1. SrThBr₆ in C2/m, monoclinic: r2SCAN+rVV10 density of states effective mass of holes 8.1 m₀, effective density of states at the valence band edge at 300 K 5.8e+20 per cm³, energy offset between the first and second valence bands 0.00 eV
2. Zn₂(O₂)F₄ in C2/m, monoclinic: r2SCAN+rVV10 density of states effective mass of holes 13 m₀, effective density of states at the valence band edge at 300 K 1.2e+21 per cm³, energy separation to the next valence band of the same spin 0.13 eV
3. Ca₂Br₃Cl in C2/m, monoclinic: r2SCAN+rVV10 density of states effective mass of holes 1.9 m₀, effective density of states at the valence band edge at 300 K 6.4e+19 per cm³, energy offset between the first and second valence bands 0.18 eV
4. Cu₂TiSe₃ in P2₁/m, monoclinic: r2SCAN+rVV10 density of states effective mass of holes 3.0 m₀, effective density of states at the valence band edge at 300 K 1.3e+20 per cm³, energy offset between the first and second valence bands 0.20 eV
5. Cu₂As₄S₃Cl₂ in P2₁/m, monoclinic: r2SCAN+rVV10 density of states effective mass of holes 6.9 m₀, effective density of states at the valence band edge at 300 K 4.6e+20 per cm³, energy offset between the first and second valence bands 0.00 eV
6. InTeF in P2₁/m, monoclinic: r2SCAN+rVV10 density of states effective mass of holes 0.93 m₀, effective density of states at the valence band edge at 300 K 2.2e+19 per cm³, energy offset between the first and second valence bands 0.75 eV
7. Mn₃FeCl₈ in C2/m, monoclinic: r2SCAN+U+rVV10 density of states effective mass of holes 7.6 m₀, effective density of states at the valence band edge at 300 K 5.2e+20 per cm³, energy separation to the next valence band of the same spin 0.00 eV
8. Na₂B₂O₄(OH)₄·6H₂O in P1̄, triclinic: r2SCAN+rVV10 density of states effective mass of holes 14 m₀, effective density of states at the valence band edge at 300 K 1.3e+21 per cm³, energy offset between the first and second valence bands 0.20 eV
9. InHCl₄ in C2/c, monoclinic: r2SCAN+rVV10 density of states effective mass of holes 10 m₀, effective density of states at the valence band edge at 300 K 8.1e+20 per cm³, energy offset between the first and second valence bands 0.00 eV
10. HfTe₅ in Cm, monoclinic: r2SCAN+rVV10 density of states effective mass of holes 1.6 m₀, effective density of states at the valence band edge at 300 K 4.8e+19 per cm³, energy offset between the first and second valence bands 0.27 eV
11. V₃OF₁₁ in P2₁, monoclinic: r2SCAN+U+rVV10 density of states effective mass of holes 11 m₀, effective density of states at the valence band edge at 300 K 9.3e+20 per cm³, energy separation to the next valence band of the same spin 0.07 eV
12. AsP₅ in Cm, monoclinic: r2SCAN+rVV10 density of states effective mass of holes 0.69 m₀, effective density of states at the valence band edge at 300 K 1.4e+19 per cm³, energy offset between the first and second valence bands 0.82 eV